Compound & System & Theory & Remark & Result \\
\hline
the gas-phase reaction SnCl2(OH)2 → SnCl(OH)2 + Cl & - & a collision-limit estimate on PBE0-D3(BJ) & not checked against measurements & upper-bound log10 k(p→∞) at 200 °C, with k in s⁻¹ -22.0; upper-bound log10 k(p→∞) at 300 °C, with k in s⁻¹ -15.2; upper-bound log10 k(p→∞) at 400 °C, with k in s⁻¹ -10.5 \\
Sc-doped m-Hf$_{0.5}$Zr$_{0.5}$O$_{2}$ (P21/c), 6.25 cat% Sc, with 1.56% compensating O vacancies & coherent with the (111) plane of the polar phase at +3% biaxial strain, in its own most stable orientation, one SQS supercell (Hf$_{15}$Zr$_{15}$Sc$_{2}$O$_{63}$) & LDA & not checked against measurements & total energy difference with respect to the Pca2_1 ferroelectric film -46.6 meV per formula unit \\
bare RuAl (110) substrate & Si atom (in C6H15NSi; bonded to H and N, and to 2 Ru and Al of the surface) of reacted SiH3(NiPr2) (split into C6H15NSi (on Al and Ru) and 2 × H (on Ru)), adsorbed at a surface density of 1.00 × 10¹⁴ per cm² & r2SCAN on r2SCAN+rVV10 geometries & other products may be lower & ground-state QTAIM charge of Si 1.80 e; final-state partial charge on Si from Bader analysis, including the charge of the core hole 0.81 e; gain in QTAIM electron population of the adsorbate due to the core hole (exaggerates the charge transfer) 1.53 \\
CH$_{3}$CNHCH/Ru(0001) & - & rev-vdW-DF2 & - & nearest surface Ru distance from adsorbate C 2.01 Å; C-H bond length of the adsorbed species 1.10 Å; max. C-N bond length (adsorbate) 1.42 Å; N-H bond length of the adsorbed species 1.03 Å; d_C–C of the adsorbed species 1.50 Å \\
wurtzite Al0.75Sc0.25N with Ga on 16.7% of the cation sites & (0001) film at +2% biaxial strain, one quasi-random Al28Sc12Ga8N48 cell, single domain & r²SCAN & the same calculation in r2SCAN+rVV10 missed its lab check & piezoelectric strain coefficient d$_{33}$,f of a clamped thin film, normal to the film plane 11.62 pm/V \\
H adatom on the clean buckled-dimer Si(100)-p(2×2) surface & adsorbate surface density 0.85 × 10¹⁸ m⁻² & r2SCAN+rVV10 & - & surface distortion energy 0.46 eV; ΔE$_{int}$ of the deformed adsorbate and slab -3.75 eV; E$_{ads}$,nl (nonlocal dispersion part of the adsorption energy) -0.01 eV; change in vibrational zero-point energy (ZPE) due to adsorption 0.21 eV; maximum harmonic frequency of the adsorbate 2128 cm-1 \\
monoclinic ZrO$_{2}$ & sulfur at the oxygen position (SO), 3-coordinate O site, mean O–Zr bond length 2.09 Å, spin-only moments 0 μB (charge +6) and 1 μB (charge +5), charge +6 in a higher-lying local minimum & HISS & it has rearranged away from the named sites; one charge is never the lowest (negative U); an unsure charge correction & mass-weighted lattice relaxation ΔQ between the +6 and +5 charge states 10.35 amu^½ Å; largest atomic displacement between the +6 and +5 charge states 2.04 Å \\
gaseous NiCp & name: (cyclopentadienyl)nickel & binary-encounter-Bethe (BEB) theory on Hartree-Fock orbitals with an ωB97M-V threshold & not checked against measurements; Hartree-Fock's electronic state may differ from DFT's & σ$_{max}$ (total electron-impact ionization) 14.3 Å²; energy of the electron-impact ionisation cross-section maximum 81 eV \\